Simulation summary

MS0 predicts that the AgInHfS<sub>3</sub> (110) surface (Cmcm, #63) (thickness t = 7.0 Å) (remark: doubtful: it includes the strain energy of another functional's geometry) has an E<sub>surf</sub> of 0.47 J m-2.

optB88-vdW gives the InGaAl2P4(100) surface (I-42m, No. 121) (film thickness 8.4 Å) (remark: doubtful: it includes the strain energy of another functional's geometry) an E<sub>surf</sub> of 1.21 J m-2.

DFT-PBEsol predicts that the (11-20) surface of ScZrN2 (R-3m) (6.4 Å film) has an E<sub>surf</sub> of 3.03 J m-2.

DFT-PBEsol predicts that the Pd<sub>13</sub>Si<sub>2</sub> (010) surface (P-1, #2) (thickness t = 12.0 Å) has an E<sub>surf</sub> of 1.80 J m-2.

r2SCAN+rVV10 gives the CoPTe (010) surface (P2<sub>1</sub>/c, #14) (thickness t = 8.7 Å) an E<sub>surf</sub> of 1.31 J m-2.

DFT-HSE06 predicts that the Na<sub>6</sub>CdGe<sub>2</sub> (010) surface (C2/m, #12) (thickness t = 5.2 Å) (remark: doubtful: it includes the strain energy of another functional's geometry) has an E<sub>surf</sub> of 0.32 J m-2.

SevenNet-0 (machine-learned potential) predicts that the (001) surface plane of DyAlO<sub>3</sub> (dysprosium aluminate) (Pnma, #62) (thickness t = 10.3 Å) has an E<sub>surf</sub> of 1.44 J m-2.

SevenNet-0 (machine-learned potential) gives the scheelite rubidium perrhenate (001) surface (thickness t = 16.2 Å) an E<sub>surf</sub> of 0.15 J m-2.

DFT-PBEsol predicts that the V<sub>2</sub>Pd<sub>3</sub> (100) surface (Cmcm, #63) (thickness t = 13.5 Å) has an E<sub>surf</sub> of 2.21 J m-2.

r2SCAN+rVV10+SOC gives the Rh<sub>5</sub>CuAl<sub>6</sub> (001) surface (Immm, #71) (thickness t = 19.1 Å) (remark: doubtful: it includes the strain energy of another functional's geometry) an E<sub>surf</sub> of 1.99 J m-2.

When Co (β (HCP), P63/mmc) is measured, the mean surface energy is 2.1 J/m². DFT-HSE06 predicts that the alpha-cobalt (0001) surface (P6<sub>3</sub>/mmc, #194) (thickness t = 9.9 Å) (remark: doubtful: it includes the strain energy of another functional's geometry) has an E<sub>surf</sub> of 1.25 J m-2.

DFT-HSE06 gives the Cd<sub>3</sub>Zn<sub>3</sub>S<sub>4</sub>Se<sub>2</sub> (100) surface (C2, #5) (thickness t = 18.1 Å) an E<sub>surf</sub> of 0.35 J m-2.

SevenNet-l3i5 (machine-learned potential) predicts that the TiPdNiAl (110) surface (F-43m, #216) (thickness t = 12.8 Å) has an E<sub>surf</sub> of 1.32 J m-2.

SOGGA predicts that the YCoGe<sub>2</sub> (001) surface (Cmcm, #63) (thickness t = 4.1 Å) (remark: doubtful: it includes the strain energy of another functional's geometry) has an E<sub>surf</sub> of 1.46 J m-2.

DFT (LDA) gives the (100) surface of Ba4AsBr5 (Immm) (4.9 Å film) (remark: doubtful: it includes the strain energy of another functional's geometry) an E<sub>surf</sub> of 0.43 J m-2.

DFT-PBEsol gives the Fe<sub>5</sub>Co<sub>6</sub>Ga (001) surface (Immm, #71) (thickness t = 17.9 Å) an E<sub>surf</sub> of 2.80 J m-2.

r2SCAN+D3(BJ)-ATM predicts that the (110) surface of La4AgIn (P4/mmm) (5.5 Å film) has an E<sub>surf</sub> of 0.81 J m-2.

DFT-PBEsol predicts that the Ta<sub>3</sub>Mo<sub>2</sub>Fe (110) surface (P4/mmm, #123) (thickness t = 8.9 Å) has an E<sub>surf</sub> of 2.86 J m-2.

DFT-HSE06 predicts that the CaCuIn<sub>2</sub> (010) surface (Cmcm, #63) (thickness t = 5.3 Å) (remark: doubtful: it includes the strain energy of another functional's geometry) has an E<sub>surf</sub> of 0.69 J m-2.

MACE-MPA-0 (machine-learned potential) gives the ordered Ga<sub>0.5</sub>Al<sub>0.5</sub>P (11-20) surface (R-3m, #166) (thickness t = 9.6 Å) an E<sub>surf</sub> of 0.77 J m-2.

DFT-HSE06 predicts that the (001) surface of Mg4CuIn (C2/c) (9.9 Å film) (remark: doubtful: it includes the strain energy of another functional's geometry) has an E<sub>surf</sub> of 0.83 J m-2.

PET-OMat-S (machine-learned potential) predicts that the Y<sub>2</sub>NiGe (010) surface (P2<sub>1</sub>/m, #11) (thickness t = 4.1 Å) has an E<sub>surf</sub> of 1.17 J m-2.

HSE12s gives the (110) surface of La2CoPtGe4 (Amm2) (6.1 Å film) (remark: doubtful: it includes the strain energy of another functional's geometry) an E<sub>surf</sub> of 1.22 J m-2.

Measurements on the (110) surface of ZnTe (F-43m) find a surface energy of 0.56 J/m² ((110) face, fracture energy, fracture experiments). optB86b-vdW predicts that the (110) surface of ZnTe (F-43m) (4.3 Å film) (remark: doubtful: it includes the strain energy of another functional's geometry) has an E<sub>surf</sub> of 0.36 J m-2.